crystal & space group & system & functional & remark & electron effective mass [m₀] \\
\hline
Al7 P6 Sb1 & Cm & at 1 GPa & TASK & doubtful & 0.32 \\
As1 F1 O1 & P2$_1$ & - & r²SCAN+D3(BJ) & - & 1.38 \\
Cl2 Hg1 Pb2 Te2 & C2/m & - & WC & doubtful & 0.32 \\
Hg1 S7 Zn6 & R3m & - & DFT (r2SCAN) & - & 0.21 \\
C$_3$H$_6$N$_8$ & P$\bar{1}$ & at 1.5 GPa & r²SCAN+D3(BJ) & doubtful & 4.15 \\
Br1 Cl1 Ga2 O2 & Pmm2 & - & vdW-DF-C09 & - & 0.33 \\
C$_6$H$_8$O$_4$ & P1 & +3.6% biaxial strain in the (010) plane & rVV10 & doubtful & 3.13 \\
CH$_4$N$_2$Se & P4/nmm & - & GLLB-SC & - & 0.97 \\
C$_{10}$H$_6$O$_2$ & P$\bar{1}$ & - & rVV10 & - & 1.98 \\
Al3 In1 P4 & Amm2 & - & MVS & - & 0.33 \\
ZnSc4As4S & R3m & -1.5% uniaxial strain along [11-20], other dimensions held & DFT (r2SCAN) & doubtful & 3.38 \\
Ga2Al2BP5 & R3m & - & HLE17 & - & 0.22 \\